Y6Sb5Se(010) surface in C2/m, no. 12 (19.2 Å film) was studied in r²SCAN+SOC, where its mean density of states in a window of roughly ±0.2 eV centred on EF equals 0.277 states/eV per atom.
Within WC, Ga2AuPtLa in P4/nmm, no. 129 (remark: doubtful) is found to have a mean density of states in a window of roughly ±0.2 eV centred on EF of 0.542 states/eV per atom.
Within MS-PBEl, Al3AgCo2(110) surface in P4/mmm, no. 123 (4.0 Å film) is found to have a mean density of states in a window of roughly ±0.2 eV centred on EF of 0.432 states/eV per atom, a spin polarization around the Fermi energy of -12.45 % and a maximum local spin moment of 1.155 μ_B.
Cu2AgMg in I4/mmm, no. 139 was studied in DFT (PBEsol), where its mean density of states in a window of roughly ±0.2 eV centred on EF equals 0.298 states/eV per atom, its mean Fermi speed equals 11.30 10⁵ m/s, its Hill-averaged shear modulus GH equals 41.49 GPa, its isotropic Young's modulus in the Voigt–Reuss–Hill (VRH) scheme equals 110.2 GPa, its single-crystal elastic constant C11 equals 134.8 GPa and its single-crystal elastic constant C12 equals 86.16 GPa.
Within HISS, V3C(010) surface in Pnma, no. 62 (13.1 Å film) is found to have a mean density of states in a window of roughly ±0.2 eV centred on EF of 0.490 states/eV per atom.
Within DFT (PBEsol), NiLaGe2(010) surface in Pnma, no. 62 (10.5 Å film) is found to have a mean density of states in a window of roughly ±0.2 eV centred on EF of 0.569 states/eV per atom.
Within WC, Al3Cr(0001) surface in P63/mmc, no. 194 (4.5 Å film) is found to have a mean density of states in a window of roughly ±0.2 eV centred on EF of 0.730 states/eV per atom, a spin polarization around the Fermi energy of -1.07 % and a maximum local spin moment of 2.563 μ_B.
Within optB88-vdW, a (001) film of ZrAuAl2 (about 13 Å thick (on the ordered crystal's own axes), with Sn for the outermost Al) is found to have a mean density of states in a window of roughly ±0.2 eV centred on EF of 0.568 states/eV per atom.
Within vdW-DF2, NiMn3 in P63/mmc, no. 194 is found to have a mean density of states in a window of roughly ±0.2 eV centred on EF of 0.719 states/eV per atom.
Within GAM, Ga4PtY(110) surface in Cmcm, no. 63 (8.1 Å film) is found to have a mean density of states in a window of roughly ±0.2 eV centred on EF of 0.500 states/eV per atom.
Mg5Ag4Cu in P4/mmm was studied in DFT (PBEsol), where its mean density of states in a window of roughly ±0.2 eV centred on EF equals 0.270 states/eV per atom.
Within HSE06 hybrid DFT, Mg3LaY2Ir3 in Amm2 is found to have a mean density of states in a window of roughly ±0.2 eV centred on EF of 0.427 states/eV per atom.
Within r2SCAN meta-GGA, Cu3Au-type Mn3Sb(111) surface (8.7 Å film) is found to have a mean density of states in a window of roughly ±0.2 eV centred on EF of 0.744 states/eV per atom, a spin polarization around the Fermi energy of -40.87 % and a maximum local spin moment of 3.911 μ_B.
Within DFT-LDA, In3Mg2Ca3(010) surface in Immm, no. 71 (4.9 Å film) (remark: doubtful) is found to have a mean density of states in a window of roughly ±0.2 eV centred on EF of 0.368 states/eV per atom.
Within HSE06 hybrid DFT, AuPtRhTi(100) surface in I-4m2, no. 119 (9.9 Å film) is found to have a mean density of states in a window of roughly ±0.2 eV centred on EF of 0.427 states/eV per atom.
Within HSE06+D3(BJ), Ta2Se in P4/nmm, no. 129 is found to have a mean density of states in a window of roughly ±0.2 eV centred on EF of 0.515 states/eV per atom.